Compound & Space group & Theory & Result \\
\hline
Ba7 Br2 Cl12 & No. 174 & r2SCAN+rVV10 & hole effective mass mh* in the (001) plane 5.4 mₑ; effective hole mass along the crystallographic c axis 2.8 mₑ \\
BaNiNpS3 & Cmcm & DFT (r2SCAN) & hole effective mass along a 1.7 mₑ; m*h,b 6.0 mₑ; effective hole mass along the crystallographic c axis 7.7 mₑ \\
Rb2Ag2NpS4 & C2/m & r2SCAN+rVV10 & m*h,b 0.55 mₑ; hole effective mass along a 2.7 mₑ \\
Ag1 B2 Cl8 Cs1 & No. 147 & r2SCAN+rVV10 & hole effective mass mh* in the (001) plane 2.7 mₑ; effective hole mass along the crystallographic c axis 36 mₑ \\
Ga2 Hf1 O8 Sr3 & No. 164 & DFT (r2SCAN) & hole effective mass mh* in the (001) plane 5.1 mₑ; effective hole mass along the crystallographic c axis 16 mₑ \\
Ca1 O7 Si2 U1 & No. 5 & r2SCAN+U & effective hole mass along a direction tilted 4° from the c axis 22 mₑ \\
Cs4PrAc3O8 & R-3m & DFT (r2SCAN) & hole effective mass mh* in the (001) plane 1.3 mₑ; effective hole mass along the crystallographic c axis 2.0 mₑ \\
Ag1 F6 Zn2 & No. 136 & DFT (r2SCAN) & hole effective mass mh* in the (001) plane 44 mₑ; effective hole mass along the crystallographic c axis 16 mₑ \\